Compound  Case  Theory  Remark  Result
*CH₂CO → *CH₂C + *O over Ir(100)  -  harmonic transition-state theory on RPBE//rev-vdW-DF2  -  200 °C forward rate constant, log10(k/s⁻¹) 4.8; 300 °C forward rate constant, log10(k/s⁻¹) 6.3; 400 °C forward rate constant, log10(k/s⁻¹) 7.3; log10 k_b (s⁻¹ per site, unit coverages) at 300 °C 6.4; log10 of the reactive sticking probability at 300 °C -1.0
reaction Rh(C2H4)2(Cp)* → Rh(C2H4)2* + (Cp)* on Rh(111) precovered with 3.8 NH per nm²  surface cell area 1.57 nm²  harmonic transition-state theory on RPBE//rev-vdW-DF2  only an estimate, as no saddle converged; may be too fast, as any rise to the separated fragments isn't counted; the reactant is unbound in this method, so this means little  200 °C forward rate constant, log10(k/s⁻¹) 1.8; 300 °C forward rate constant, log10(k/s⁻¹) 3.7; 400 °C forward rate constant, log10(k/s⁻¹) 5.0
the reaction H2* → 2 H* on Mo(321) precovered with 2.4 acac per nm²  1.67 nm² cell, acac: acetylacetonate  harmonic transition-state theory on r2SCAN+rVV10//rev-vdW-DF2  the same calculation in rev-vdW-DF2 missed its lab check on clean surfaces' barriers; it may split as it lands  200 °C forward rate constant, log10(k/s⁻¹) 13.0; 300 °C forward rate constant, log10(k/s⁻¹) 13.1; 400 °C forward rate constant, log10(k/s⁻¹) 13.1
Me-amd* + BH* formation from BHN(C(CH₃)(NCH₃))(CH₃)* on a (101̄1)-oriented Ru surface  Me-amd: N,N'-dimethylacetamidinate  harmonic transition-state theory on r2SCAN+rVV10//rev-vdW-DF2  the same calculation in rev-vdW-DF2 missed its lab check on barriers  200 °C forward rate constant, log10(k/s⁻¹) 2.7; 300 °C forward rate constant, log10(k/s⁻¹) 4.8; 400 °C forward rate constant, log10(k/s⁻¹) 6.2; log10 k_b (s⁻¹ per site, unit coverages) at 300 °C 2.7